Formula & Symmetry & Functional & Remark & E_f [eV per atom] \\
\hline
ThNa2F6 & #150 & r2SCAN & - & -3.8 \\
Sn2Ir6GeB6 & #69 & PBEsol & - & -0.1 \\
Sn2GaPtBa & #107 & PBEsol & - & -0.7 \\
Pd3Co4 & #156 & r2SCAN & - & 0.1 \\
InCuAuPt & #119 & r2SCAN & - & -0.3 \\
CdHg5S2Se4 & P1 & r2SCAN & doubtful & -0.3 \\
aluminum monosulfide (AlS) & #58 & PBEsol & - & -0.8 \\
Pb2Th2IBr11 & #1 & PBEsol & - & -1.5 \\
WFr2OCl5 & #107 & r2SCAN & - & -1.8 \\
BeCd5S3Te3 & #8 & PET-OMat-S+D3(BJ) (machine-learned potential) & - & -0.5 \\
YNiCuSi2 & I-4m2 & LDA & doubtful: it includes the strain energy of another functional's geometry & -0.8 \\
ordered RhAs0.5Sb0.5 & #14 & PET-OMat-S (machine-learned potential) & - & -0.5 \\
Pt3CaSi & #107 & r2SCAN+SOC & doubtful: it includes the strain energy of another functional's geometry & -1.0 \\
Bi2ZnSrBa & #36 & LDA & doubtful: it includes the strain energy of another functional's geometry & -0.8 \\
Al2Ga3InN3AsP2 & #1 & HSE06 & doubtful: it includes the strain energy of another functional's geometry & -0.3 \\
Co2Hf3Si4 & C2/m & MACE-MPA-0 (machine-learned potential) & - & -0.8 \\